Simulation summary

Crystal	Space group	Case	Functional	Result
Ti6ON5	C2/m	wavelength: 633, thickness: 10	r2SCAN	least plasma energy over polarisations 4.03 eV; ratio of the second-greatest to the greatest of the three principal plasma energies 0.97; reflectance at 633 nm 80 %; plasmonic quality −ε1/ε2 at 633 nm 2.00; lightness L* 89; redness a* -1
K₃Tl₄Te₄	No. 71	wavelength: 555, thickness: 200	PBEsol	least plasma energy over polarisations 1.82 eV; ratio of the second-greatest to the greatest of the three principal plasma energies 0.98; reflectance at 555 nm 35 %; plasmonic quality −ε1/ε2 at 555 nm 0.00; lightness L* 66; redness a* -2